DFT results

BaAg$_{5}$Sn$_{7}$ (space group #44); r2SCAN; 5d-projected local density of states at the Fermi level per eV per barium atom: 0.35; 4d-projected local density of states at the Fermi level per eV per silver atom: 0.048; 5s-projected local density of states at the Fermi level per eV per tin atom: 0.086; 5p-projected local density of states at the Fermi level per eV per tin atom: 0.37
CaMg2Ag2Sn2 (space group R-3m); r2SCAN; 3d-projected local density of states at the Fermi level per eV per calcium atom: 0.29; 4d-projected local density of states at the Fermi level per eV per silver atom: 0.032; 5s-projected local density of states at the Fermi level per eV per tin atom: 0.009; 5p-projected local density of states at the Fermi level per eV per tin atom: 0.36